Simulation summary

crystal; functional; remark; result
H-transfer step from adsorbed CHNH to the Mo(321) surface, CHNH* → CNH* + H*; harmonic transition-state theory on rev-vdW-DF2; this method missed its lab check on barriers; "log10(k1/s⁻¹), forward step, T = 200 °C 9.0; log10(k1/s⁻¹), forward step, T = 300 °C 9.8; log10(k1/s⁻¹), forward step, T = 400 °C 10.3; base-10 logarithm of the per-site reverse rate constant in s⁻¹ at 300 °C and unit coverages 5.0"
the reaction Al(CH3CH(CH2)CH3)2F* → Al(CH3CH(CH2)CH3)F* + CH3CH(CH2)CH3* on Al-terminated Al3Ti(110); harmonic transition-state theory on rev-vdW-DF2; this method missed its lab check on barriers; "log10(k1/s⁻¹), forward step, T = 200 °C 9.5; log10(k1/s⁻¹), forward step, T = 300 °C 10.0; log10(k1/s⁻¹), forward step, T = 400 °C 10.3; base-10 logarithm of the per-site reverse rate constant in s⁻¹ at 300 °C and unit coverages 8.5; log10 of the reactive sticking probability at 300 °C 0.0"